crystal  symmetry  theory  remark  A_FS (sum of spin-up and spin-down) [Å⁻²]  mean Fermi velocity v_F [×10⁵ m/s]  density of states at the Fermi level [states/(eV atom)]
L12 ScPd3  Pm-3m, cubic  RPBE  not checked against measurements  24.7  5.37  0.694